Computed values

When the gas-phase reaction Zr(nPr)Cl3 → ZrHCl3 + propene is calculated with transition-state theory on ωB97M(2)//PBE0-D3(BJ) (remark: not checked against measurements; the saddle lies below the separated products), the log10 k∞ (s⁻¹) at 200 °C is 0.4, the log10 k∞ (s⁻¹) at 300 °C is 2.6 and the log10 k∞ (s⁻¹) at 400 °C is 4.1. We ran r2SCAN+rVV10 on rescaled PBEsol geometries on the (553) surface of CoSi2 (fluorite structure, unreconstructed, terrace ending in a whole Si-Co-Si layer, vicinal to (111), second lowest-energy edge termination in PBEsol at midway chemical potentials, whose least coordinated atom is Si with 4 neighbours, with 1 more Si atom per period than the crystal and its terraces would have) (remark: not checked against measurements) and found that its workfunction is 5.3 eV. When a supported Mo_3 cluster on Ru(0001) with a quarter-monolayer (2×2) adlayer of hcp-site O (most stable configuration found, no reaction with the surface) is calculated with r2SCAN+rVV10 (remark: this method missed its lab check; rests on an intact structure that is metastable against reacting with the surface; the slab's magnetism may be an artefact), the binding energy per atom relative to isolated adatoms (positive = bound) is 0.68 eV, the reaction energy for cluster(N) → cluster(N−1) + isolated adatom, all adsorbed is 1.14 eV, the energy per atom relative to the bulk metal is 1.60 eV and the average energy per atom needed to remove all atoms of the cluster from the surface to vacuum as free atoms is 4.38 eV. We ran LDA on r2SCAN+rVV10 geometries on a free-standing (101) film of 8 cation layers cut from polar orthorhombic (Pca21) ZrO2 (polar axis c, with 1 × (O replaced by NH) on each face per 37 Å² cell) (remark: not checked against measurements; it may have no barrier to the lower form; sensitive to the arrangement of H; only metastable) and found that its vacuum level offset ΔE_vac (positive polar face minus negative polar face) is -2.09 eV. We ran LAK on r2SCAN geometries on a Ga atom (bonded to 5 O; 3.57 Å from the defect) at an O vacancy (charge +2; the missing O was bonded to 2 In and 1 Ga; nearest metals In at 2.3 Å, In at 2.3 Å, Ga at 2.4 Å, Zn at 2.6 Å and Zn at 3.4 Å) in amorphous multicomponent oxide with In, Ga and Zn cations in a mole ratio of 4:2:3 (remark: such values missed their lab check; a learned potential made the glass) and found that its ⁷¹Ga quadrupolar coupling constant C_Q is 10.0 MHz. We ran one-shot HSE06 on r2SCAN+rVV10 orbitals and geometries on a free-standing (01-11) film of 6 cation layers cut from hexagonal (P-3m1) La2O3 (indexed on a 3.9 × 3.9 × 6.1 Å cell, 2×1 cell, with 3 × (O replaced by NH) on each face per 55 Å² cell) (remark: this method missed its lab check; sensitive to the arrangement of H; the k-mesh can miss a band edge) and found that its ionisation energy I from bulk E_v (mean of top and bottom faces) is 5.91 eV. We ran r2SCAN+rVV10 on an isolated Ir adatom on Ir(111) with 0.25 ML of Sn substituted into the surface layer (remark: not checked against measurements; the added element's arrangement is assumed) and found that its surface migration energy by the hopping mechanism, easiest direction is 0.558 eV and its surface exchange barrier is 0.615 eV. We ran r2SCAN+rVV10 on the reaction O-Hf(NEtMe)3* + MeNH2 → O-Hf(NHMe)(NEtMe)2* + HNEtMe (co-reactant's ligand exchange; following O-H* + Hf(NEtMe)4 → O-Hf(NEtMe)3* + HNEtMe; the grafted Hf is bonded to one O and one OH of the surface) on hydroxylated (101) surface of α-cristobalite SiO₂, 4.9 OH nm⁻², all single silanols (slab model with a 1.63 nm² lateral cell) and found that its difference in zero-point energy between the transition state and the adsorbed state is -0.16 eV, its zero-point correction to E_TS, with the separated reactants as the zero of energy is -0.11 eV and its zero-point energy correction to the adsorption energy before reaction is 0.04 eV. We ran DFT (r2SCAN) on an O atom (bonded to 1 Ga and 3 Zn; 3.29 Å from the defect) at an O vacancy holding one H (charge +1; as H on metal; the missing O was bonded to 1 Ga and 3 Zn; nearest metals Zn at 1.7 Å, Zn at 1.9 Å, Zn at 2.2 Å, Ga at 2.9 Å and Zn at 2.9 Å) in amorphous multicomponent oxide with In, Ga and Zn cations in a mole ratio of 1:3:6 (remark: not checked against measurements; a learned potential made the glass; without the cell's charged background, about 0.2 eV higher per unit of positive charge; with the core hole its sign may differ) and found that its initial-state chemical shift of the O 1s binding energy from its mean in the defect-free film is 0.29 eV and its O 1s binding energy shift without final-state effects, relative to the same atom in the absence of the defect is 0.15 eV. When a Zn atom (bonded to 4 O; 3.84 Å from the defect) at an O vacancy (charge 0; the missing O was bonded to 1 In, 1 Ga and 1 Zn; nearest metals In at 1.9 Å, Zn at 2.0 Å, Ga at 2.0 Å, Zn at 3.2 Å and Zn at 3.3 Å) in amorphous In-Ga-Zn oxide (In:Ga:Zn = 1:1:4) is calculated with DFT (r2SCAN) (remark: such values missed their lab check; a learned potential made the glass; it may ionize in a larger cell), the ⁶⁷Zn quadrupole coupling C_Q (eQV_zz/h) is -29.2 MHz and the electric field gradient asymmetry parameter is 0.49. We ran hybrid DFT (HSE06) on a vacancy of Si next to interstitial H in zinc-blende SiGe in F-43m (an ordered alloy, charge -1, spin 1, about C3v symmetry, nucleus: Si with 4 Ge at 2.40 to 2.43 Å, 2.43 Å from the atom with the most spin, mean of 6 alike) and found that its spin density integrated over the atom's Voronoi cell is 0.057 electrons, its integrated s spin density inside the atomic PAW sphere is 0.003 electrons, its PAW-sphere p spin population of the atom is 0.016 electrons and its N_d↑ − N_d↓ in the atom's PAW sphere is 0.003 electrons. When O interstitial in amorphous In-Ga-Zn-O (In:Ga:Zn = 2:1:1) (at a site where it rests at charge 0 as a peroxide ion, with O bonded to Zn at 2.06 Å, In at 2.18 Å, In at 2.40 Å, and O bonded to In at 2.16 Å, In at 2.19 Å, Zn at 2.28 Å, Fermi level at the conduction band minimum, against ½O2) is calculated with DFT (r2SCAN) (remark: a learned potential made the glass; not checked against measurements, and a related check on crystals missed; a single hole may be bound too weakly; one site in one model), the defect formation energy, q = -1 is 0.24 eV. When the etch step HBr(g) → Br (on 3 Y) + H (on 1 O) (HBr splitting its H-Br bond, starting over Y and O) on fluorinated bixbyite Y2O3(111), with 3.1 bridging F per nm² (1.94 nm² cell) is calculated with RPBE//r2SCAN+rVV10 (remark: not checked against measurements), the energy of reaction (infinitely separated reactants to product) is -2.08 eV. When the aqueous cleavage of the Si-O bond of Si(OH)2-O in the ring Si(OH)2O(Si(OH)2O)2 (a cluster model of strained SiO2) by HF with H3O⁺ (1 M pre-complexed etchant, +3 explicit H2O, associative route) is calculated with ωB97M-V/SMD//B3LYP-D4 (remark: this method missed its lab check), the electronic energy of the entrance-channel complex relative to the separated-reactant asymptote is -64.6 kJ mol⁻¹, the relative electronic energy of TS1 (Si–F formation and H transfer, separated reactants set to zero) is -32.2 kJ mol⁻¹, the electronic energy of the first intermediate (adduct) relative to the separated reactants is -56.5 kJ mol⁻¹, the electronic energy of TS2 (H transfer) relative to the separated reactants is -45.1 kJ mol⁻¹, the electronic energy of the second reaction intermediate (adduct) measured from the reactants at infinite separation is -53.3 kJ mol⁻¹ and the TS3 electronic energy (Si-O bond breaks, vs. free reactants) is -44.2 kJ mol⁻¹. When the reaction O-H* + HfCpCl3 → O-HfCl3* + CpH (HfCpCl3 = trichloro(cyclopentadienyl)hafnium) on Cu₂O(100) with 5.6 bridging OH/nm² (model of native copper oxide) (1.43 nm² of surface per supercell) is calculated with r2SCAN+rVV10, the Hf–O bond length of the newly formed bond in the product is 1.90 Å. When the band of the symmetric N-C stretch of CH3 bonded to N (mixed with the rock of CH3 bonded to N; one mode per cell) at the reacting site after the step N-H* + SiMe3(NMe2) → N-SiMe2(NMe2)* + CH4 on β-Si3N4(0001) with 6.0 NH2 and 6.0 NH per nm² (1.5 nm² cell) is calculated with r2SCAN+rVV10 (remark: such values missed their lab check in r2SCAN+rVV10; the product may have lower forms), the harmonic vibrational frequency is 990 cm⁻¹ and the harmonic frequency with H replaced by D is 842 cm⁻¹. When the fourth intermediate in the aqueous cleavage of the Si-N bond of Si(NH2)2F-NHSiH3 (a cluster model of silicon nitride) by HF2⁻ (4 further explicit waters, etchant at 1 mol/L, associative path; at this point: adduct) is calculated with B3LYP-D4/C-PCM, the length of the Si–N bond to the leaving group is 1.968 Å. When an O atom (bonded to 1 In and 3 Zn; 3.76 Å from the defect) at an O vacancy (charge 0; the missing O was bonded to 3 In; nearest metals In at 1.8 Å, In at 1.9 Å, In at 2.3 Å, Zn at 3.1 Å and Zn at 3.2 Å) in amorphous In-Zn oxide (In:Zn = 1:5) is calculated with DFT (r2SCAN) (remark: not checked against measurements; a learned potential made the glass; with the core hole its sign may differ), the initial-state chemical shift of the O 1s binding energy from its mean in the defect-free film is 0.18 eV and the O 1s binding energy shift without final-state effects, relative to the same atom in the absence of the defect is 0.01 eV. When wurtzite-type AlN substituted with zinc on 6.25% of the cation sites and compensating nitrogen vacancies on 2.08% of the nitrogen sites (zero external stress, single Al₄₅Zn₃N₄₇ SQS cell, concerted ferroelectric switching via layered hexagonal geometry) is calculated with HSE06 on r2SCAN+rVV10 geometries, the theoretical energy band gap (at the transition state) is 2.0 eV. When Mg-Ti co-doped wurtzite AlN with 16.7% Mg and 16.7% Ti on the cation sites (film orientation (0001), -1% biaxial strain, Al₃₂Mg₈Ti₈N₄₈ simulation cell, one quasi-random structure) is calculated with DFT (r2SCAN) (remark: the same calculation in r2SCAN+rVV10 missed its lab check), the thickness-mode electromechanical coupling coefficient kt² is 7.5 %. When a vacuum-separated Hf₀.₅Zr₀.₅O₂ (100) slab containing 6 cation layers and constructed from the monoclinic structure (space group P21/c) (Hf and Zr on alternating planes, each surface covered with 2 HCl per 27 Å² cell) is calculated with PBEsol on r2SCAN+rVV10 geometries (remark: not checked against measurements), the specific surface energy (mean of both faces, relative to the crystal and free HCl at 0 K) is -0.2 J m-2, the ΔE vs. bulk m-phase (P21/c) and free HCl at 0 K is -54.9 meV per cation and the reaction energy per HCl taken up by the bare film (negative if exothermic) is -1.618 eV. When HfO₂ in the monoclinic P21/c phase, V substituting on 12.5% of cation sites and N on 6.25% of anion sites (zero stress, one Hf₂₈V₄O₆₀N₄ special quasirandom structure (SQS)) is calculated with DFT (r2SCAN) (remark: not checked against measurements), the energy difference from the polar Pca2_1 phase, E − E(Pca2_1) is -38.5 meV per formula unit. When Mo in an interstitial position in beta-Ga₂O₃ (best-case growth conditions for incorporation, μ_Mo = -0.08 eV with the elemental standard state as zero) is calculated with r2SCAN with HSE06 band edges (remark: a lower state may be missing; an unsure finite-size correction; not checked against measurements), the formation energy at the VBM for charge state +6 is -9.41 eV, the formation energy at the VBM for charge state +5 is -8.42 eV, the formation energy at the VBM for charge state +4 is -6.99 eV, the formation energy at the VBM for charge state +3 is -4.15 eV and the formation energy for E_F in the middle of the band gap is 1.40 eV. We ran hybrid DFT (HSE06) on a single oxygen vacancy near the interface between (100)-oriented orthorhombic Hf₀.₅Zr₀.₅O₂ and the amorphous SiO₂ beneath it (0.3 Å into the orthorhombic Hf0.5Zr0.5O2 from interface 2, at a site bonded to 1 Hf + 1 Si + 1 Zr) (remark: one site in one model) and found that its integrated spin density in charge state -2 is 0.00 μ_B and its minimum Si-Hf distance across the vacancy (q = -2) is 2.68 Å.